DFT results

* SiBrCH3(a) → SiCH3(a) + Br(a) on the Si-terminated (111) face of TiSi2, Strukturbericht C54: RPBE//rev-vdW-DF2 activation barrier from the adsorbed reactant 0.33 eV
* H-elimination step cyclo[CCHCHCHCHCH]* → cyclo[CCCHCHCHCH]* + H* on an Ru(10-15) slab: rev-vdW-DF2 (remark: this method missed its lab check) activation barrier from the adsorbed reactant 0.77 eV
* CH3CH* → CH3C* + H* on Rh(211): RPBE//rev-vdW-DF2 activation barrier from the adsorbed reactant 0.30 eV
* (CH3)3CNH* → (CH3)3CN* + H* on Mo(111): RPBE//rev-vdW-DF2 activation barrier from the adsorbed reactant 1.06 eV
* CH3CH(CH2)NC(CH3)NCH(CH3)CH3(a) → CH3CH(CH3)NC(CH3)NC(CH2)CH3(a) + H(a) on the Al-terminated (001) face of θ-CuAl2: optB88-vdW//rev-vdW-DF2 (remark: the same calculation in rev-vdW-DF2 missed its lab check) activation barrier from the adsorbed reactant 1.01 eV
* SiClCH3(ads) → CH3(ads) + SiCl(ads) on NiSi2(111) with Si termination: r²SCAN+rVV10//rev-vdW-DF2 (remark: the same calculation in rev-vdW-DF2 missed its lab check) activation barrier from the adsorbed reactant 1.31 eV
* the reaction SiF3CH3* → CH3* + SiF3* on Ir(111): r²SCAN+rVV10//rev-vdW-DF2 (remark: the same calculation in rev-vdW-DF2 missed its lab check; a much lower path may exist; DFT didn't follow the whole path) activation barrier from the adsorbed reactant 1.02 eV, energy of the transition state relative to the gas-phase reactant 0.60 eV
* surface reaction CH2NH* → CHNH* + H* on the Si-terminated IrSi(011) surface (axes b < a < c): r²SCAN+rVV10//rev-vdW-DF2 (remark: the same calculation in rev-vdW-DF2 missed its lab check) activation barrier from the adsorbed reactant 0.43 eV, energy of the transition state relative to the gas-phase reactant -1.54 eV
* CH3N(CH3)CH2C(CH3)O* → CH3N(CH3)CH2C(CH2)O* + H* on Cu(111): optB88-vdW//rev-vdW-DF2 (remark: the same calculation in rev-vdW-DF2 missed its lab check) activation barrier from the adsorbed reactant 0.97 eV, energy of the transition state relative to the gas-phase reactant -0.03 eV
* surface reaction cyclo[C(CH2CH3)(SiH2)CHCHCHCH](ads) → cyclo[C(CH2CH3)(SiH)CHCHCHCH](ads) + H(ads) on NiSi(111) with mixed Ni/Si termination: r²SCAN+rVV10//rev-vdW-DF2 (remark: the same calculation in rev-vdW-DF2 missed its lab check; the surface itself rearranges; a lower path, on which other bonds change too, may exist; the barrier may be too low, as DFT didn't follow the whole path) activation barrier from the adsorbed reactant 0.05 eV
* CHNH2(ads) → NH2(ads) + CH(ads) on Al3Ta(110) with Al termination: rev-vdW-DF2 (remark: this method missed its lab check) activation barrier from the adsorbed reactant 0.68 eV
* decomposition of SiH2Cl* into SiHCl* and H* over the Mo/Si-terminated (110) facet of MoSi2 in its tetragonal phase: r²SCAN+rVV10//rev-vdW-DF2 (remark: the same calculation in rev-vdW-DF2 missed its lab check) activation barrier from the adsorbed reactant 0.23 eV
* C2H2(ads) → 2 CH(ads) on NiAl(110) with Al/Ni termination: r²SCAN+rVV10//rev-vdW-DF2 (remark: the same calculation in rev-vdW-DF2 missed its lab check) activation barrier from the adsorbed reactant 1.57 eV, energy of the transition state relative to the gas-phase reactant -0.88 eV
* CNC(CH3)NC* → CNC(CH2)NC* + H* on Co(0001): RPBE//rev-vdW-DF2 activation barrier from the adsorbed reactant 2.10 eV
* reaction Mo((CH3)3CN)2(N(CH3)2)2(NH2)* → Mo((CH3)3CN)2(N(CH3)2)2* + NH2* on Mo/N-terminated β-Mo2N(001): r²SCAN+rVV10//rev-vdW-DF2 (remark: the same calculation in rev-vdW-DF2 missed its lab check) activation barrier from the adsorbed reactant 0.44 eV
* CCCCC(ads) → CCC(ads) + C2(ads) on TaSi2(10-12) with Si termination: RPBE//rev-vdW-DF2 (remark: the surface itself rearranges) activation barrier from the adsorbed reactant 0.98 eV